{"formula": "Mg3Cd3STe5", "sg": "P3m1, No. 156", "case": "neutral v_{Cd} defect (next to 3 S and 1 Te), cell size N_atoms = 48", "xc": "DFT (r2SCAN)", "average outward relaxation of the first-neighbor shell around the defect [Å]": 0.127, "largest displacement magnitude among host-lattice atoms [Å]": 0.137}
{"formula": "Nb2Pt3S8Se2", "sg": "P-3m1, No. 164", "case": "neutral v_{Pt} defect (next to 6 Se), cell size N_atoms = 45", "xc": "rVV10", "average outward relaxation of the first-neighbor shell around the defect [Å]": -0.232, "largest displacement magnitude among host-lattice atoms [Å]": 0.580}